Computed values

We ran HSE06 (partly with r2SCAN force constants) + T-matrix and Boltzmann transport on an yttrium-for-gallium substitution in alpha-gallium oxide (neutral defect, directionally averaged) (remark: the same calculation in r2SCAN missed its lab check) and found that its lattice thermal conductivity (LTC) with 1 × 10^17 defects/cm^3 at T = 300 K is 14.7 W/(m·K), its lattice thermal conductivity κ_L (300 K, 1e18 defects/cm³) is 14.7 W/(m·K), its lattice thermal conductivity at 300 K for a defect concentration of 1 × 10¹⁹ cm⁻³ is 14.5 W/(m·K), its lattice thermal conductivity κ_L (300 K, 1e20 defects/cm³) is 13.2 W/(m·K) and its phonon heat conductivity for 1 × 10²¹ defects per cubic centimeter at 300 K is 9.02 W/(m·K). We ran HSE06 (partly with r2SCAN force constants) + T-matrix and Boltzmann transport on a manganese-for-carbon substitution in 3C-silicon carbide [#216] (net charge +1, 2 unpaired e⁻, Mn relaxes off-site to a V-Mn_i-like complex, no scattering by free electrons or holes) (remark: the same calculation in r2SCAN missed its lab check on dopants that give free carriers; the defect's scattering is probably a little low; leaves out scattering by the defect's spin or reorientation; may not be converged in the phonon mesh; from a small supercell, whose images affect the defect strongly) and found that its lattice thermal conductivity (LTC) with 1 × 10^17 defects/cm^3 at T = 300 K is 537 W/(m·K), its lattice thermal conductivity κ_L (300 K, 1e18 defects/cm³) is 506 W/(m·K), its lattice thermal conductivity at 300 K for a defect concentration of 1 × 10¹⁹ cm⁻³ is 374 W/(m·K) and its lattice thermal conductivity κ_L (300 K, 1e20 defects/cm³) is 190 W/(m·K). When the As vacancy in zinc-blende indium arsenide (defects of charge +1, ignoring scattering from mobile carriers) is calculated with r2SCAN + T-matrix and Boltzmann transport (remark: this method missed its lab check on dopants that give free carriers; the defect's scattering is probably a little low; the host's gap nearly or wholly closes in this functional; a lower structure may have been missed; this charge state may not be the stable one), the lattice thermal conductivity (LTC) with 1 × 10^17 defects/cm^3 at T = 300 K is 24.0 W/(m·K), the lattice thermal conductivity κ_L (300 K, 1e18 defects/cm³) is 22.4 W/(m·K), the lattice thermal conductivity at 300 K for a defect concentration of 1 × 10¹⁹ cm⁻³ is 16.3 W/(m·K), the lattice thermal conductivity κ_L (300 K, 1e20 defects/cm³) is 8.03 W/(m·K) and the phonon heat conductivity for 1 × 10²¹ defects per cubic centimeter at 300 K is 3.20 W/(m·K). We ran r2SCAN + T-matrix and Boltzmann transport on an antimony-for-zinc substitution in rhombohedral indium gallium zinc oxide [#160] (ordered structure, charge state +1, phonon-carrier scattering neglected, directionally averaged) (remark: this method missed its lab check on dopants that give free carriers; the defect's scattering is probably a little low; the real, disordered material conducts heat much less well) and found that its lattice thermal conductivity (LTC) with 1 × 10^17 defects/cm^3 at T = 300 K is 24.7 W/(m·K), its lattice thermal conductivity κ_L (300 K, 1e18 defects/cm³) is 23.8 W/(m·K), its lattice thermal conductivity at 300 K for a defect concentration of 1 × 10¹⁹ cm⁻³ is 20.1 W/(m·K), its lattice thermal conductivity κ_L (300 K, 1e20 defects/cm³) is 12.5 W/(m·K) and its phonon heat conductivity for 1 × 10²¹ defects per cubic centimeter at 300 K is 4.98 W/(m·K). When a boron-for-antimony substitution in zinc-blende gallium antimonide (-2 charge state, 1 × 10²⁰ defects per cm³, excluding phonon scattering by free carriers) is calculated with r2SCAN + T-matrix and Boltzmann transport (remark: this method missed its lab check on dopants that give free carriers; the defect's scattering is probably a little low), the lattice thermal conductivity κ_L at 300 K including only the force-constant perturbation of the defect is 27.2 W/(m·K). We ran PBEsol (partly with r2SCAN force constants) + T-matrix and Boltzmann transport on Cl on P's site in zinc-blende AlP [F-43m] (charge +2, no free-carrier scattering) (remark: the same calculation in r2SCAN missed its lab check on dopants that give free carriers; the defect's scattering is probably a little low) and found that its lattice thermal conductivity (LTC) with 1 × 10^17 defects/cm^3 at T = 300 K is 82.4 W/(m·K), its lattice thermal conductivity κ_L (300 K, 1e18 defects/cm³) is 80.6 W/(m·K), its lattice thermal conductivity at 300 K for a defect concentration of 1 × 10¹⁹ cm⁻³ is 70.2 W/(m·K), its lattice thermal conductivity κ_L (300 K, 1e20 defects/cm³) is 43.7 W/(m·K) and its phonon heat conductivity for 1 × 10²¹ defects per cubic centimeter at 300 K is 17.1 W/(m·K). We ran HSE06 (partly with r2SCAN force constants) + T-matrix and Boltzmann transport on a cadmium-for-gallium substitution in wurtzite gallium nitride [#186] (-1 charge state, 1 × 10²⁰ defects per cm³, excluding phonon scattering by free carriers) (remark: the same calculation in r2SCAN missed its lab check on dopants that give free carriers; the defect's scattering is probably a little low) and found that its phonon thermal conductivity normal to the c-axis at 300 K is 127 W/(m·K) and its κ_L ∥ c at 300 K is 123 W/(m·K). When an antimony-for-phosphorus substitution in 3C-gallium phosphide (charge state 0, 1×10²⁰ defects per cm³) is calculated with HSE06 (partly with r2SCAN force constants) + T-matrix and Boltzmann transport (remark: the same calculation in r2SCAN missed its lab check), the lattice thermal conductivity κ_L at 300 K for a boundary mean free path of 20 nm is 6.78 W/(m·K), the lattice thermal conductivity κ_L at 300 K for a boundary mean free path of 100 nm is 14.5 W/(m·K) and the lattice thermal conductivity κ_L at 300 K for a boundary mean free path of 1000 nm is 26.6 W/(m·K). We ran r2SCAN + T-matrix and Boltzmann transport on interstitial Si in wurtzite AlN [P63mc] (charge +2, no free-carrier scattering, averaged over directions) (remark: this method missed its lab check on dopants that give free carriers; the defect's scattering is probably a little low; rough, as a distortion around the defect is nearly unstable) and found that its lattice thermal conductivity (LTC) with 1 × 10^17 defects/cm^3 at T = 300 K is 343 W/(m·K), its lattice thermal conductivity κ_L (300 K, 1e18 defects/cm³) is 330 W/(m·K), its lattice thermal conductivity at 300 K for a defect concentration of 1 × 10¹⁹ cm⁻³ is 264 W/(m·K), its lattice thermal conductivity κ_L (300 K, 1e20 defects/cm³) is 117 W/(m·K) and its phonon heat conductivity for 1 × 10²¹ defects per cubic centimeter at 300 K is 30.1 W/(m·K). We ran r2SCAN + T-matrix and Boltzmann transport on a magnesium-for-indium substitution in wurtzite indium nitride (defects of charge -1 at 1×10²⁰ cm⁻³, no scattering by free electrons or holes, mean over crystal directions) (remark: this method missed its lab check on dopants that give free carriers; the defect's scattering is probably a little low) and found that its lattice thermal conductivity κ_L at 300 K including only the force-constant perturbation of the defect is 97.0 W/(m·K). When interstitial N in zinc-blende GeSi [F-43m] (ordered model, charge -1, no free-carrier scattering, 1e20 defects/cm³) is calculated with r2SCAN + T-matrix and Boltzmann transport (remark: this method missed its lab check on dopants that give free carriers; the real, disordered material conducts heat much less well), the lattice thermal conductivity κ_L at 300 K for a boundary mean free path of 20 nm is 7.77 W/(m·K), the lattice thermal conductivity κ_L at 300 K for a boundary mean free path of 100 nm is 15.9 W/(m·K) and the lattice thermal conductivity κ_L at 300 K for a boundary mean free path of 1000 nm is 28.9 W/(m·K). When iron at an interstitial site in m-hafnium oxide (charge state +3, 3 unpaired electrons, free-carrier scattering neglected, directionally averaged) is calculated with PBEsol (partly with r2SCAN force constants) + T-matrix and Boltzmann transport (remark: the same calculation in r2SCAN missed its lab check on dopants that give free carriers; the defect's scattering is probably a little low; leaves out scattering by the defect's spin or reorientation; the host's anharmonic force constants fit less well than usual), the lattice thermal conductivity (LTC) with 1 × 10^17 defects/cm^3 at T = 300 K is 13.1 W/(m·K), the lattice thermal conductivity κ_L (300 K, 1e18 defects/cm³) is 13.1 W/(m·K), the lattice thermal conductivity at 300 K for a defect concentration of 1 × 10¹⁹ cm⁻³ is 12.7 W/(m·K), the lattice thermal conductivity κ_L (300 K, 1e20 defects/cm³) is 10.2 W/(m·K) and the phonon heat conductivity for 1 × 10²¹ defects per cubic centimeter at 300 K is 5.28 W/(m·K). When a gallium-for-beryllium substitution in wurtzite beryllium oxide [#186] (q = +1, without phonon-carrier scattering, orientational average) is calculated with PBEsol (partly with r2SCAN force constants) + T-matrix and Boltzmann transport (remark: the same calculation in r2SCAN missed its lab check on dopants that give free carriers; the defect's scattering is probably a little low), the lattice thermal conductivity (LTC) with 1 × 10^17 defects/cm^3 at T = 300 K is 370 W/(m·K), the lattice thermal conductivity κ_L (300 K, 1e18 defects/cm³) is 364 W/(m·K), the lattice thermal conductivity at 300 K for a defect concentration of 1 × 10¹⁹ cm⁻³ is 322 W/(m·K), the lattice thermal conductivity κ_L (300 K, 1e20 defects/cm³) is 181 W/(m·K) and the phonon heat conductivity for 1 × 10²¹ defects per cubic centimeter at 300 K is 51.3 W/(m·K). We ran r2SCAN + T-matrix and Boltzmann transport on a scandium-for-magnesium substitution in B1 magnesium oxide (+1 charge state, 1 × 10²⁰ defects per cm³, excluding phonon scattering by free carriers) (remark: this method missed its lab check on dopants that give free carriers) and found that its LTC at 300 K with the defect modelled solely by its mass difference ΔM is 48.9 W/(m·K). When As on O's site in wurtzite ZnO [P63mc] (charge -1, no free-carrier scattering, 1e20 defects/cm³, averaged over directions) is calculated with r2SCAN + T-matrix and Boltzmann transport (remark: this method missed its lab check on dopants that give free carriers), the LTC at 300 K with the defect modelled solely by its mass difference ΔM is 42.3 W/(m·K). We ran r2SCAN + T-matrix and Boltzmann transport on interstitial Al in C [Fd-3m] (charge -1, no free-carrier scattering) (remark: this method missed its lab check on dopants that give free carriers; rough, as it's largely extrapolated to long waves) and found that its phonon heat conductivity for 1 × 10²¹ defects per cubic centimeter at 300 K is 182 W/(m·K). When interstitial Si in α-Al2O3 [R-3c] (charge +4, no free-carrier scattering, 1e20 defects/cm³, averaged over directions) is calculated with r2SCAN + T-matrix and Boltzmann transport (remark: this method missed its lab check on dopants that give free carriers; the defect's scattering is probably a little low), the lattice thermal conductivity κ_L at 300 K for a boundary mean free path of 20 nm is 9.73 W/(m·K), the lattice thermal conductivity κ_L at 300 K for a boundary mean free path of 100 nm is 15.2 W/(m·K) and the lattice thermal conductivity κ_L at 300 K for a boundary mean free path of 1000 nm is 22.8 W/(m·K). When C on Al's site in zinc-blende AlAs [F-43m] (charge -1, no free-carrier scattering) is calculated with HSE06 (partly with r2SCAN force constants) + T-matrix and Boltzmann transport (remark: the same calculation in r2SCAN missed its lab check on dopants that give free carriers; the defect's scattering is probably a little low; from a small supercell, whose images affect the defect strongly; the force constants are rough), the lattice thermal conductivity (LTC) with 1 × 10^17 defects/cm^3 at T = 300 K is 99.9 W/(m·K), the lattice thermal conductivity κ_L (300 K, 1e18 defects/cm³) is 97.8 W/(m·K), the lattice thermal conductivity at 300 K for a defect concentration of 1 × 10¹⁹ cm⁻³ is 82.4 W/(m·K), the lattice thermal conductivity κ_L (300 K, 1e20 defects/cm³) is 41.0 W/(m·K) and the phonon heat conductivity for 1 × 10²¹ defects per cubic centimeter at 300 K is 13.1 W/(m·K). We ran HSE06 (partly with r2SCAN force constants) + T-matrix and Boltzmann transport on a substitutional chromium dopant in diamond-cubic germanium (defect charge -1, spin moment 3 μ_B, phonon-electron scattering not included) (remark: the same calculation in r2SCAN missed its lab check on dopants that give free carriers; leaves out scattering by the defect's spin or reorientation; from a small supercell, whose images affect the defect strongly) and found that its lattice thermal conductivity (LTC) with 1 × 10^17 defects/cm^3 at T = 300 K is 64.4 W/(m·K), its lattice thermal conductivity κ_L (300 K, 1e18 defects/cm³) is 57.6 W/(m·K), its lattice thermal conductivity at 300 K for a defect concentration of 1 × 10¹⁹ cm⁻³ is 42.2 W/(m·K), its lattice thermal conductivity κ_L (300 K, 1e20 defects/cm³) is 20.7 W/(m·K) and its phonon heat conductivity for 1 × 10²¹ defects per cubic centimeter at 300 K is 6.29 W/(m·K). We ran HSE06 (partly with r2SCAN force constants) + T-matrix and Boltzmann transport on Cr on B's site in cubic BAs [F-43m] (charge +1, 2 unpaired electrons, no free-carrier scattering, 1e20 defects/cm³) (remark: the same calculation in r2SCAN missed its lab check on dopants that give free carriers; leaves out scattering by the defect's spin or reorientation; from a small supercell, whose images affect the defect strongly) and found that its LTC at 300 K with the defect modelled solely by its mass difference ΔM is 384 W/(m·K) and its lattice thermal conductivity κ_L at 300 K including only the force-constant perturbation of the defect is 130 W/(m·K). When gold at an interstitial site in diamond cubic silicon [#227] (defects of charge +1, ignoring scattering from mobile carriers) is calculated with PBEsol (partly with r2SCAN force constants) + T-matrix and Boltzmann transport (remark: the same calculation in r2SCAN missed its lab check on dopants that give free carriers; rough, as it's largely extrapolated to long waves; from a small supercell, whose images affect the defect strongly; rough, as an atom is too loosely held to be harmonic), the phonon heat conductivity for 1 × 10²¹ defects per cubic centimeter at 300 K is 11.7 W/(m·K). When an aluminum-for-tin substitution in rutile tin dioxide (defects of charge -1 at 1×10²⁰ cm⁻³, no scattering by free electrons or holes, mean over crystal directions) is calculated with HSE06 (partly with r2SCAN force constants) + T-matrix and Boltzmann transport (remark: the same calculation in r2SCAN missed its lab check on dopants that give free carriers; the defect's scattering is probably a little low), the lattice thermal conductivity κ_L at 300 K including only the force-constant perturbation of the defect is 40.7 W/(m·K). When an aluminum-for-gallium substitution in zinc-blende gallium arsenide [#216] (charge state 0, 1×10²⁰ defects per cm³) is calculated with r2SCAN + T-matrix and Boltzmann transport (remark: this method missed its lab check), the lattice thermal conductivity κ_L at 300 K for a boundary mean free path of 20 nm is 6.61 W/(m·K), the lattice thermal conductivity κ_L at 300 K for a boundary mean free path of 100 nm is 14.3 W/(m·K) and the lattice thermal conductivity κ_L at 300 K for a boundary mean free path of 1000 nm is 26.5 W/(m·K). We ran HSE06 (partly with r2SCAN force constants) + T-matrix and Boltzmann transport on a vacancy on Al's site in AlSb [F-43m] (charge -3, no free-carrier scattering) (remark: the same calculation in r2SCAN missed its lab check on dopants that give free carriers; the defect's scattering is probably a little low; the change in the bonds probably reaches beyond the atoms calculated; from a small supercell, whose images affect the defect strongly; a lower structure may have been missed; this charge state may not be the stable one) and found that its lattice thermal conductivity (LTC) with 1 × 10^17 defects/cm^3 at T = 300 K is 68.0 W/(m·K), its lattice thermal conductivity κ_L (300 K, 1e18 defects/cm³) is 63.8 W/(m·K), its lattice thermal conductivity at 300 K for a defect concentration of 1 × 10¹⁹ cm⁻³ is 45.1 W/(m·K), its lattice thermal conductivity κ_L (300 K, 1e20 defects/cm³) is 18.7 W/(m·K) and its phonon heat conductivity for 1 × 10²¹ defects per cubic centimeter at 300 K is 6.27 W/(m·K). We ran PBEsol (partly with r2SCAN force constants) + T-matrix and Boltzmann transport on an iron-for-silicon substitution in β-silicon nitride (charge state -1, 5 unpaired electrons, free-carrier scattering neglected, directionally averaged) (remark: the same calculation in r2SCAN missed its lab check on dopants that give free carriers; the defect's scattering is probably a little low; leaves out scattering by the defect's spin or reorientation; this method makes the pure crystal's conductivity far too high) and found that its lattice thermal conductivity (LTC) with 1 × 10^17 defects/cm^3 at T = 300 K is 163 W/(m·K), its lattice thermal conductivity κ_L (300 K, 1e18 defects/cm³) is 160 W/(m·K), its lattice thermal conductivity at 300 K for a defect concentration of 1 × 10¹⁹ cm⁻³ is 138 W/(m·K), its lattice thermal conductivity κ_L (300 K, 1e20 defects/cm³) is 78.1 W/(m·K) and its phonon heat conductivity for 1 × 10²¹ defects per cubic centimeter at 300 K is 31.8 W/(m·K). We ran HSE06 (partly with r2SCAN force constants) + T-matrix and Boltzmann transport on an indium-for-zirconium substitution in baddeleyite (zirconia) (defects of charge -1 at 1×10²⁰ cm⁻³, no scattering by free electrons or holes, mean over crystal directions) (remark: the same calculation in r2SCAN missed its lab check on dopants that give free carriers; the defect's scattering is probably a little low; the host's anharmonic force constants fit less well than usual) and found that its lattice thermal conductivity κ_L at 300 K including only the force-constant perturbation of the defect is 10.6 W/(m·K).